DFT results

InGaZnO₄ in the amorphous state, O atom (bonded to 1 In and 2 Ga; 2.91 Å from the defect) at an O vacancy holding two H (charge 0; as one H on metal and a hydroxyl; the missing O was bonded to 3 In; nearest metals In at 2.0 Å, In at 2.1 Å, In at 2.3 Å, Zn at 3.0 Å and Zn at 3.2 Å); DFT-r2SCAN (remark: such values missed their lab check; a learned potential made the glass; it may ionize in a larger cell; includes a lasting rearrangement of the glass); ¹⁷O quadrupole coupling constant (C_Q) 5.79 MHz; EFG asymmetry parameter η 0.04